Cu$_{2}$InAlTe$_{4}$ in I-4, at 300 K; r2SCAN+rVV10; frequency below which phonons contribute 50% of κ$_{L}$ 30 cm⁻¹; frequency below which phonons contribute 90% of κ$_{L}$ 68 cm⁻¹
LiLa2NbO6 in P21/c, at 300 K; r2SCAN meta-GGA; frequency below which phonons contribute 50% of κ$_{L}$ 50 cm⁻¹; frequency below which phonons contribute 90% of κ$_{L}$ 257 cm⁻¹
AlPSeS$_{3}$ in P1, at 300 K; r2SCAN meta-GGA; frequency below which phonons contribute 50% of κ$_{L}$ 49 cm⁻¹; frequency below which phonons contribute 90% of κ$_{L}$ 122 cm⁻¹
Zr$_{3}$O$_{3}$N$_{2}$ in Cmcm, at 600 K; r2SCAN meta-GGA; frequency below which phonons contribute 50% of κ$_{L}$ 71 cm⁻¹; frequency below which phonons contribute 90% of κ$_{L}$ 235 cm⁻¹
columbite-type MgV$_{2}$O$_{6}$ in Pbcn, at 300 K; r2SCAN meta-GGA; frequency below which phonons contribute 50% of κ$_{L}$ 87 cm⁻¹; frequency below which phonons contribute 90% of κ$_{L}$ 263 cm⁻¹
GaZrSbO$_{6}$ in P4$_{2}$nm, at 600 K; r2SCAN meta-GGA; frequency below which phonons contribute 50% of κ$_{L}$ 81 cm⁻¹; frequency below which phonons contribute 90% of κ$_{L}$ 244 cm⁻¹
ordered In$_{0.125}$Ga$_{0.875}$Sb in F-43m, at 600 K; r2SCAN+rVV10; frequency below which phonons contribute 50% of κ$_{L}$ 34 cm⁻¹; frequency below which phonons contribute 90% of κ$_{L}$ 86 cm⁻¹
Ca$_{2}$ScSbO$_{6}$ in P2$_{1}$/c, at 600 K; r2SCAN meta-GGA; frequency below which phonons contribute 50% of κ$_{L}$ 82 cm⁻¹; frequency below which phonons contribute 90% of κ$_{L}$ 231 cm⁻¹
Cu$_{2}$Al$_{3}$ in P-3m1, at 600 K; r2SCAN meta-GGA; frequency below which phonons contribute 50% of κ$_{L}$ 81 cm⁻¹; frequency below which phonons contribute 90% of κ$_{L}$ 150 cm⁻¹
MgMnB$_{2}$O$_{5}$ in P-1, at 300 K; r2SCAN+U; frequency below which phonons contribute 50% of κ$_{L}$ 78 cm⁻¹; frequency below which phonons contribute 90% of κ$_{L}$ 229 cm⁻¹
Mg$_{14}$ZnNiO$_{16}$ in P4/mmm, at 600 K; r2SCAN+U; frequency below which phonons contribute 50% of κ$_{L}$ 72 cm⁻¹; frequency below which phonons contribute 90% of κ$_{L}$ 352 cm⁻¹
marinite Li$_{2}$Co(SO$_{4}$)$_{2}$, at 600 K; r2SCAN+U; frequency below which phonons contribute 50% of κ$_{L}$ 66 cm⁻¹; frequency below which phonons contribute 90% of κ$_{L}$ 183 cm⁻¹
BaBe2Si2O7 in Pnma, at 600 K; r2SCAN meta-GGA; frequency below which phonons contribute 50% of κ$_{L}$ 128 cm⁻¹; frequency below which phonons contribute 90% of κ$_{L}$ 548 cm⁻¹
BaPdO$_{2}$ in Cmcm, at 300 K; r2SCAN meta-GGA; frequency below which phonons contribute 50% of κ$_{L}$ 60 cm⁻¹; frequency below which phonons contribute 90% of κ$_{L}$ 204 cm⁻¹
Mn$_{2}$VO$_{6}$ in P4$_{2}$/mnm, at 600 K; r2SCAN+U; frequency below which phonons contribute 50% of κ$_{L}$ 126 cm⁻¹; frequency below which phonons contribute 90% of κ$_{L}$ 310 cm⁻¹
Y$_{2}$CSe in R-3m, at 600 K; r2SCAN meta-GGA; frequency below which phonons contribute 50% of κ$_{L}$ 96 cm⁻¹; frequency below which phonons contribute 90% of κ$_{L}$ 174 cm⁻¹
Ca2FeSbO6 in P21/c, at 600 K; r2SCAN+U; frequency below which phonons contribute 50% of κ$_{L}$ 84 cm⁻¹; frequency below which phonons contribute 90% of κ$_{L}$ 227 cm⁻¹
BaPdPtO$_{6}$ in P312, at 600 K; r2SCAN meta-GGA; frequency below which phonons contribute 50% of κ$_{L}$ 64 cm⁻¹; frequency below which phonons contribute 90% of κ$_{L}$ 235 cm⁻¹
half-Heusler HfCoSb in F-43m, at 300 K; r2SCAN meta-GGA; frequency below which phonons contribute 50% of κ$_{L}$ 84 cm⁻¹; frequency below which phonons contribute 90% of κ$_{L}$ 165 cm⁻¹
rhombohedral Sb$_{2}$Te$_{3}$, at 300 K; r2SCAN+rVV10; frequency below which phonons contribute 50% of κ$_{L}$ 32 cm⁻¹; frequency below which phonons contribute 90% of κ$_{L}$ 106 cm⁻¹
Ba$_{2}$CaFeO$_{6}$ in Fm-3m, at 300 K; r2SCAN+U; frequency below which phonons contribute 50% of κ$_{L}$ 46 cm⁻¹; frequency below which phonons contribute 90% of κ$_{L}$ 163 cm⁻¹
SrYAgTe$_{2}$S in Cmcm, at 300 K; r2SCAN+rVV10; frequency below which phonons contribute 50% of κ$_{L}$ 35 cm⁻¹; frequency below which phonons contribute 90% of κ$_{L}$ 102 cm⁻¹
EuIr$_{2}$P$_{2}$ in P3$_{2}$21, at 300 K; r2SCAN meta-GGA; frequency below which phonons contribute 50% of κ$_{L}$ 47 cm⁻¹; frequency below which phonons contribute 90% of κ$_{L}$ 99 cm⁻¹
Sr$_{3}$ZnNiO$_{6}$ in R-3c, at 600 K; r2SCAN+U; frequency below which phonons contribute 50% of κ$_{L}$ 60 cm⁻¹; frequency below which phonons contribute 90% of κ$_{L}$ 246 cm⁻¹
spinel Dy$_{2}$CdS$_{4}$, at 600 K; r2SCAN+rVV10; frequency below which phonons contribute 50% of κ$_{L}$ 27 cm⁻¹; frequency below which phonons contribute 90% of κ$_{L}$ 97 cm⁻¹
RuO2F in Pnna, at 300 K; r2SCAN meta-GGA; frequency below which phonons contribute 50% of κ$_{L}$ 61 cm⁻¹; frequency below which phonons contribute 90% of κ$_{L}$ 166 cm⁻¹
NiAlCr4S8 in F-43m, at 600 K; r2SCAN meta-GGA; frequency below which phonons contribute 50% of κ$_{L}$ 62 cm⁻¹; frequency below which phonons contribute 90% of κ$_{L}$ 145 cm⁻¹
szomolnokite (FeSO$_{4}$·H$_{2}$O), at 300 K; r2SCAN+U; frequency below which phonons contribute 50% of κ$_{L}$ 58 cm⁻¹; frequency below which phonons contribute 90% of κ$_{L}$ 187 cm⁻¹
Sm$_{2}$SnS$_{5}$ in Pbam, at 300 K; r2SCAN meta-GGA; frequency below which phonons contribute 50% of κ$_{L}$ 60 cm⁻¹; frequency below which phonons contribute 90% of κ$_{L}$ 140 cm⁻¹
Sc$_{2}$S$_{3}$ in Pnma, at 600 K; r2SCAN meta-GGA; frequency below which phonons contribute 50% of κ$_{L}$ 70 cm⁻¹; frequency below which phonons contribute 90% of κ$_{L}$ 303 cm⁻¹
MgGe(BO$_{3}$)$_{2}$ in R-3, at 300 K; r2SCAN meta-GGA; frequency below which phonons contribute 50% of κ$_{L}$ 129 cm⁻¹; frequency below which phonons contribute 90% of κ$_{L}$ 303 cm⁻¹
Ba2CuZn2P3 in P63/mmc, at 300 K; r2SCAN meta-GGA; frequency below which phonons contribute 50% of κ$_{L}$ 55 cm⁻¹; frequency below which phonons contribute 90% of κ$_{L}$ 102 cm⁻¹